Computed values

crystal & space group & system & functional & remark & result \\
\hline
CoNi7 & Fm-3m & - & r2SCAN & - & density of states within about 0.2 eV of the Fermi level 1.028 states/eV per atom; spin polarisation near the Fermi level -77.19 %; largest spin moment on one atom 1.913 μB \\
Al2TaC2 & Immm & at 4.5 GPa & r2SCAN-L & - & density of states within about 0.2 eV of the Fermi level 0.370 states/eV per atom \\
V2MoFe & Fm-3m & - & OFR2 & - & density of states within about 0.2 eV of the Fermi level 0.455 states/eV per atom \\
B1 CeN & - & +1% biaxial strain in the (111) plane & LDA & - & density of states within about 0.2 eV of the Fermi level 1.458 states/eV per atom; mean Fermi velocity 1.960 10⁵ m/s \\
CoFe7 & Fm-3m & on the lattice of CoCu7 & r2SCAN & - & density of states within about 0.2 eV of the Fermi level 0.826 states/eV per atom; spin polarisation near the Fermi level -72.83 %; largest spin moment on one atom 2.875 μB \\
Co2Rh2NiAg & Amm2 & on the lattice of Co2Cu2NiAg & PBEsol & - & density of states within about 0.2 eV of the Fermi level 1.271 states/eV per atom; spin polarisation near the Fermi level -30.55 %; largest spin moment on one atom 1.731 μB \\
CrTe2 & Pnnm & +1% biaxial strain in the (001) plane & OFR2 & not the ground state & density of states within about 0.2 eV of the Fermi level 0.521 states/eV per atom; largest spin moment on one atom 2.587 μB \\
La2LiAuIn4 & Amm2 & - & r2SCAN & - & density of states within about 0.2 eV of the Fermi level 0.490 states/eV per atom \\
SrMgPd4Sn2 & R-3m & - & r2SCAN & - & density of states within about 0.2 eV of the Fermi level 0.425 states/eV per atom \\
U2Nb & I4/mmm & - & WC & - & density of states within about 0.2 eV of the Fermi level 2.320 states/eV per atom; mean Fermi velocity 2.051 10⁵ m/s \\
Al2B3As3Sb2 & Imm2 & +3% uniaxial strain along [010], other dimensions held & HSE06 & - & density of states within about 0.2 eV of the Fermi level 0.035 states/eV per atom \\
CrCu3 & Pm-3m & - & BLYP & not the ground state & density of states within about 0.2 eV of the Fermi level 0.534 states/eV per atom; mean Fermi velocity 4.546 10⁵ m/s; spin polarisation near the Fermi level -6.34 %; largest spin moment on one atom 3.485 μB \\
TiNbO4 & I-4m2 & +2.25% shear strain between [100] and [001] & SCAN & - & density of states within about 0.2 eV of the Fermi level 0.386 states/eV per atom; spin polarisation near the Fermi level 77.46 %; largest spin moment on one atom 0.508 μB \\
Mo3IrN & Pm-3m & - & r2SCAN+SOC & - & density of states within about 0.2 eV of the Fermi level 0.826 states/eV per atom \\
Ti5Te4 & I4/m & -1% uniaxial strain along [110] & PBEsol & - & density of states within about 0.2 eV of the Fermi level 0.730 states/eV per atom; energy relative to the unstrained cell 0.811 meV/atom; uniaxial stress, positive in tension -1.195 GPa \\
Pd4Ag & R-3m & - & vdW-DF3-opt1 & - & density of states within about 0.2 eV of the Fermi level 1.673 states/eV per atom \\